Simulation summary

| crystal | space group | case | expt. | functional | remark | result |
|---|---|---|---|---|---|---|
| BaSr2MgTe4 | Imma, #74 | - | - | SevenNet-l3i5 (machine-learned potential) | - | bulk modulus B 33 GPa |
| Cs2SnBrCl3I2 | Cm, #8 | - | - | DFT-r2SCAN | - | electron effective mass m* 0.44 m_e |
| Au2ZnSiSe2Te2 | C2, #5 | - | - | PBE0 | - | calculated smallest valence-to-conduction band gap at the same k-point 2.146 eV |
| bismuthinite (Bi2S3) | Pnma | - | band gap 1.3 eV (direct) | HSE06+D3(BJ) | - | calculated VBM–CBM gap 2.04 eV |
| MnCu2SO6 | R3, #146 | - | - | mBEEF | - | magnetic moment 0.69 μB/atom |
| Cr4NiGaS8 | F-43m | - | - | DFT-PBEsol | - | magnetic moment 0.76 μB/atom |
| TaMo2Se2Te4 | P3m1, #156 | - | - | HSE12s | - | calculated VBM–CBM gap 0.00 eV |
| CrGeF4 | C2/c, #15 | under 3 GPa pressure | - | DFT-r2SCAN | doubtful: two programs disagree under PBEsol | largest local spin magnetic moment μ_spin 3.274 μB |
| KAlTe2 | P42/m | +3% biaxial strain in the (001) plane, other dimensions held | - | WC | - | calculated smallest valence-to-conduction band gap at the same k-point 2.573 eV |
| SiH2Br2 | C2/c, #15 | - | - | r2SCAN+D3(BJ)-ATM | - | atomic volume 22.5 Å³/atom |
| Li2TiBr6 | P-31m, #162 | with the lattice vectors of Li2HfBr6 | - | MACE-MPA-0+D3(BJ) (machine-learned potential) | - | C44 3.39 GPa; ν_VRH 0.239 |
| FeRh2Al3 | P4/mmm, #123 | - | - | optB86b-vdW | - | atomic volume 12.7 Å³/atom |
| NdZnIn3 | I4mm, #107 | - | - | DFT-r2SCAN | doubtful: it includes the strain energy of another functional's geometry | enthalpy of formation -0.42 eV atom⁻¹ |
| TiCo2NiAl2 | Amm2, #38 | - | - | DFT-r2SCAN | - | electronic DOS in a window of about ±0.2 eV centered on the Fermi energy 0.668 states/eV per atom |
| GeSnC | Ima2 | at 9 GPa | - | DFT (LDA) | - | electronic DOS in a window of about ±0.2 eV centered on the Fermi energy 0.363 states/eV per atom |
| C4H4N8 | P2_1/c, #14 | - | - | HSE06+D3 | - | calculated VBM–CBM gap 3.59 eV |